First-principles data

At the r2SCAN level, the (100) surface of SrAgGe3 (I4mm) (4.5 Å film) shows a surface energy per unit area of 0.61 J/m2. According to PBEsol, neutral V_Si (12-fold site) in monoclinic Co₆Si₅Ti (P2/m) (48-atom cell) has an electronic DOS in a window of about ±0.4 eV centered on the Fermi energy of 0.648 states/eV per atom, a spin polarisation near the Fermi level of 0.31 % and a maximum local spin moment of 0.429 μ_B. At the r2SCAN level, Ti substituting for Y in Mg2YAg (Cmcm) (1 in 8) (remark: doubtful) shows a total magnetic moment per cell of 1.708 μ_B. According to PBEsol, Li_Nb in hexagonal Nb₃S₄ (P6₃/m) (1 in 12) has an electronic DOS in a window of about ±0.4 eV centered on the Fermi energy of 0.405 states/eV per atom. According to r2SCAN, a (010)-oriented monoclinic Bi₂ClS₄Sc surface (C2/m) (9.8 Å film) has an EA of 4.76 eV. At the r2SCAN level, tetragonal Ca₂InPd (P4/mmm) shows an a of 3.600 Å, a c lattice constant of 7.639 Å, a theoretical density of 5.054 g/cm³, a mean nearest-neighbour distance of 3.125 Å and a minimum distance between any two atoms of 3.063 Å. At the r2SCAN level, a (110)-oriented tetragonal AgC₂K surface (P4/mmm) (9.0 Å film) shows a VBM depth below vacuum of 5.26 eV. At the SevenNet-l3i5+D3(BJ) (machine-learned potential) level, neutral Cuᵢ in monoclinic Cd₃S₅Se₃Zn₅ (Cm) (32-atom cell, from the pure elements) shows a formation energy E_f of 1.13 eV. At the HSE06 level, neutral Ir_Te in cubic AsIrTe (P2₁3) (48-atom cell) shows a theoretical width of the largest electronic gap close to E_F of 0.729 eV, a theoretical energy gap between occupied and unoccupied states of 0.627 eV, a total magnetic moment per cell of 1 μ_B and a maximum local spin moment of 0.672 μ_B. According to HSE06, Si_O (3-fold site) in lakargiite (calcium zirconium trioxide) (1 in 24) (remark: doubtful: two programs disagree under PBEsol) has a maximum local spin moment of 0.763 μ_B. At the vdW-DF level, a neutral Cd vacancy (site 3 of 4) in MgCd4HgTe6 (Cm) (36-atom cell, from the pure elements) (remark: doubtful: it includes the strain energy of another functional's geometry) shows a formation energy E_f of 1.94 eV. According to HSE06, neutral Liᵢ in cubic HLaO (F4̄3m) (24-atom cell) (remark: doubtful) has a total magnetic moment per cell of 1 μ_B.